r2SCAN run on VFe4AlSi2 (space group R-3m) finished: cell volume per atom = 10.7 Å³/atom